Simulation summary

Cu_Al at the Σ5 (310)[001] STGB of CsCl-type NiAl, one solute atom per 0.78 nm²; RPBE (remark: not checked against measurements); E_seg at the most stable segregation site, relative to a substitutional site in bulk NiAl (negative if bound) -0.46 eV